Calculated properties

crystal, system, functional, remark, nuclear quadrupole coupling constant C_Q of ⁶⁷Zn [MHz]
amorphous In-Ga-Zn oxide (In:Ga:Zn = 1:1:2), "Zn atom (bonded to 4 O; 3.58 Å from the defect) at an O vacancy (charge +2; the missing O was bonded to 1 In and 3 Zn; nearest metals Zn at 2.0 Å, Zn at 2.0 Å, Zn at 2.3 Å, In at 2.4 Å and In at 3.3 Å)", LAK on r²SCAN geometries, such values missed their lab check; a learned potential made the glass; includes a lasting rearrangement of the glass, -31.9